Calculations on Al-site Zn (Zn(Al)) in ordered WAl0.5Ga0.5B (C2) (1/5 substitution) with PBEsol (remark: doubtful: it includes the strain energy of another functional's geometry) yield a substitution energy of 0.42 eV.
With LDA, we obtain for Au substituting for Ir in IrCo3Si4 (R3) (1 in 4) (remark: doubtful: it includes the strain energy of another functional's geometry) a substitution energy of 2.78 eV.
With PBE, we obtain for N-site H (H(N)) in Hf4CN3 (Pm-3m) (1/12 substitution) a substitution energy of 3.31 eV.
Calculations on Ge-site As (As(Ge)) (site 2 of 3) in ordered WGe0.75Si1.25 (Amm2) (1/6 substitution) with PBEsol yield a substitution energy of 0.41 eV.
With PBE+D3(BJ), we obtain for Ti-site Al (Al(Ti)) in ordered Zr0.5Ti0.5Te2 (P2/m) (1/4 substitution) a substitution energy of 1.71 eV.
Calculations on Sn-site Bi (Bi(Sn)) in SnInO3Br (Pmmm) (1/4 substitution) with PBE (remark: doubtful: it includes the strain energy of another functional's geometry) yield a substitution energy of 0.67 eV.
With LDA, we obtain for Al substituting for Si in MgSiTe3 (R3m) (1 in 7) (remark: doubtful: it includes the strain energy of another functional's geometry) a substitution energy of -1.14 eV.
Calculations on Cs-site Rb (Rb(Cs)) in rock salt cesium fluoride (1/16 substitution) with PET-OMat-S (machine-learned potential) yield a substitution energy of 0.03 eV.
With r2SCAN+rVV10, we obtain for Sn substituting for Ga (site 2 of 2) in Ga2NbSbO8 (Cm) (1 in 8) a substitution energy of 2.08 eV.
With SevenNet-0+D3(BJ) (machine-learned potential), we obtain for Al-site Pb (Pb(Al)) (site 1 of 3) in Al3Ga2InN6 (P3m1) (1/9 substitution) a substitution energy of 5.06 eV.
With LDA, we obtain for Zn substituting for Ga in wurtzite GaAs (P63mc) (1 in 24) (remark: doubtful: it includes the strain energy of another functional's geometry) a substitution energy of 0.56 eV.
With SCAN, we obtain for Pb substituting for Li in LiAgF2 (I-42d) (1 in 8) (remark: doubtful: it includes the strain energy of another functional's geometry) a substitution energy of 3.18 eV.